evGW@r²SCAN predicts that AlGa3S4Br4 (space group Cm) has a theoretical band gap of 5.03 eV. r²SCAN gives Ta4Mo2C3 (space group P3m1) (in the Ta4Cr2C3 lattice) a shear modulus (Hill average) of 184.6 GPa, a Young's modulus (Hill average) of 473.9 GPa, an elastic constant C11 of 623.6 GPa, an elastic constant C12 of 207.9 GPa, an elastic constant C13 of 238.7 GPa and an elastic constant C33 of 669.0 GPa. optPBE-vdW predicts that CdHg3STe3 (space group Amm2) ((001) in-plane biaxial strain of -1%) has a volume of 34.3 Å³ per atom. r²SCAN gives HfMnIrRh (space group F-43m) a volume of 15.7 Å³ per atom. SevenNet-0 (machine-learned potential) predicts that Zn2HfGeO6 (space group R3) has a lowest optical phonon at the zone centre (negative if imaginary) of 59.99 cm⁻¹. GGA-PBEsol gives LiCd2InSe4 (space group I-42m) (+3% biaxial strain in the (001) plane) a mean electron mass of 0.12 electron masses. r²SCAN+rVV10 predicts that HfSnPt2S8 (space group C2/m) (on the lattice of HfSnPt2Se8) has a mean distance to the nearest neighbour of 2.510 Å and a mean distance from the S site to its 3 nearest neighbours of 2.521 Å. HSE predicts that PdAu5Cu4 (space group Cmmm) has a theoretical band gap of 0.00 eV. DFT-LDA predicts that InGa7Se7S (space group P3m1) (at 1.5 GPa) has a mean electron mass of 0.10 electron masses. GGA-PBEsol predicts that CsLi3Ta4O12 (space group Im-3) has an elastic constant C44 of 81.21 GPa, a Poisson's ratio (Hill average) of 0.164, a longitudinal speed of sound in a polycrystal of 5.889 km/s, a transverse speed of sound in a polycrystal of 3.733 km/s and an elastic Debye temperature of 541.1 K. r²SCAN+SOC gives Hf2Se (space group P63/mmc) a density of states within about 0.2 eV of the Fermi level of 0.379 states/eV per atom. r²SCAN+D3(BJ) predicts that CsScH2P2O8 (space group P21/c) (uniaxially strained by +1.5% along [100]) (remark: doubtful) has a mean electron mass of 9.04 electron masses. r²SCAN gives α-Ta2C (space group P-3m1) a density of states within about 0.2 eV of the Fermi level of 0.233 states/eV per atom, a shear modulus (Hill average) of 149.9 GPa, a Young's modulus (Hill average) of 379.9 GPa, an elastic constant C11 of 491.0 GPa, an elastic constant C12 of 173.8 GPa and an elastic constant C13 of 145.9 GPa. GW (G0W0 from PBE) predicts that GeAsS3 (space group C2/m) (in the SiAsS3 lattice) has an onset of strong absorption (10 per μm) of 2.722 eV, a reflectance at 589 nm of 30.04 %, a refractive index at 589 nm of 3.425, a refractive index at 193 nm of 1.947 and an extinction coefficient at 193 nm of 2.056. In experiments on GeAsS3 (amorphous), the refractive index is 2.35 (at 632.8 nm, before light exposure, film under 100 nm thick, spectrophotometry). GGA-PBEsol predicts that PbZn5S5Se (space group P3m1) has a lowest optical phonon at the zone centre (negative if imaginary) of -27.61 cm⁻¹, a mean electronic relative permittivity of 6.911 and a long-wavelength refractive index (mean over directions) of 2.629. M11 predicts that CuCd2GaSe4 (space group Pmn21) has an onset of strong absorption (10 per μm) of 6.324 eV, a reflectance at 589 nm of 12.01 %, a refractive index at 589 nm of 2.060, a refractive index at 193 nm of 2.692 and an extinction coefficient at 193 nm of 0.222. GGA-PBEsol gives Mg6Cd2Zn4Te3Se9 (space group Pm) (on the lattice of Mg6Cd2Zn4Te3S9) a median energy of the optical transitions of 5.102 eV. r²SCAN predicts that Ag4PtCu3 (space group C2/m) has an energy of formation of 0.06 eV per atom. BLYP predicts that CaIrPd (space group Imma) has an energy of formation of -0.70 eV per atom. MACE-MPA-0 (machine-learned potential) gives NaBaSnNbO6 (space group F-43m) a shear modulus (Hill average) of 85.86 GPa, a Young's modulus (Hill average) of 215.4 GPa, an elastic constant C11 of 279.0 GPa, an elastic constant C12 of 79.67 GPa, an elastic constant C44 of 77.72 GPa and a Poisson's ratio (Hill average) of 0.254. DFT-LDA gives Y3PbC (space group Pm-3m) ((110) in-plane biaxial strain of +1.6%) a density of states within about 0.2 eV of the Fermi level of 0.492 states/eV per atom. r²SCAN gives MgCu4Sn-type MgYNi4 (uniaxially strained by +2% along [110]) a density of 6.856 g/cm³, a mean distance to the nearest neighbour of 2.566 Å, a shortest distance from Mg to its first shell of neighbours of 2.830 Å, a longest distance from Mg to its first shell of neighbours of 3.025 Å and a mean transverse strain of -0.581 %. r²SCAN gives K2HgSnSe4 (space group I-42m) a theoretical band gap of 1.95 eV. When K2HgSnSe4 (tetragonal) is measured, the band gap is 2.01 eV. GGA-PBEsol predicts that NaAu5Zn (space group I-4m2) (on the lattice of SrAu5Zn) has a reflectance at 589 nm of 71.66 %, a refractive index at 589 nm of 1.794, an extinction coefficient at 589 nm of 4.185, a refractive index at 193 nm of 0.943 and an extinction coefficient at 193 nm of 1.402. HSE gives LaAg3Sb2 (space group P-3m1) a theoretical band gap of 0.00 eV. DFT-LDA gives TaPd2Au (space group I4/mmm) a density of states within about 0.2 eV of the Fermi level of 0.608 states/eV per atom and a mean Fermi velocity of 3.475 10⁵ m/s. BEEF-vdW gives Au2HgSiS3Se (space group Cm) (in the Ag2HgSiS3Se lattice) (remark: doubtful: the gap is so narrow that the bands may be inverted) a hole mass (harmonic mean over directions) of 0.461 m_e. GGA-PBEsol gives Pd3Si4 (space group R-3m) ((0001) in-plane biaxial strain of +1.2%) a volume of 15.8 Å³ per atom. GGA-PBEsol gives Pd6AgAl2 (space group Fmmm) a density of states within about 0.2 eV of the Fermi level of 0.354 states/eV per atom. r²SCAN+D3(BJ) gives AgSb2Se4 (space group R-3m) (remark: doubtful) a density of states within about 0.2 eV of the Fermi level of 0.442 states/eV per atom. MACE-MPA-0 (machine-learned potential) predicts that RuIrNi2Cu8 (space group I4/mmm) has an elastic constant C44 of 99.00 GPa, a Poisson's ratio (Hill average) of 0.340, a longitudinal speed of sound in a polycrystal of 4.777 km/s, a transverse speed of sound in a polycrystal of 2.353 km/s and an elastic Debye temperature of 341.4 K. MACE-MPA-0 (machine-learned potential) predicts that NaLaIn2Cl6 (space group R3) has a lowest optical phonon at the zone centre (negative if imaginary) of 24.26 cm⁻¹.